First-principles data

We ran r2SCAN on Li8VO6 [R-3] (P = 2.5 GPa) and found that its cell parameter a is 5.285 Å, its unit-cell parameter c is 14.68 Å, its calculated density is 2.840 g/cm³, its mean nearest-neighbor separation is 1.901 Å and its average of the 6 shortest interatomic distances from the V site is 1.973 Å.
We ran HSE06 on PbGeSSe [Pmn21] (applied [001]–[100] shear of +4.5%) and found that its computed E_gap is 0.68 eV.
When RuCoNi [Cm] is calculated with SevenNet-0 (machine-learned potential), the ΔHf is 0.12 eV atom⁻¹.
We ran HSE06@PBE on SnGeSiN4 [Pm] and found that its computed E_gap is 2.84 eV.